Calculated properties

an isolated pair of neutral C and Na atoms (lowest electronic state found) was studied in scalar-relativistic r2SCAN, where its E(HOMO) at a distance of 0.07 Å equals -7.69 eV, its E(HOMO) at a distance of 0.1 Å equals -7.35 eV, its E(HOMO) at a distance of 0.125 Å equals -7.23 eV, its E(HOMO) at a distance of 0.15 Å equals -7.17 eV, its E(HOMO) at a distance of 0.2 Å equals -7.06 eV and its E(HOMO) at a distance of 0.25 Å equals -5.52 eV.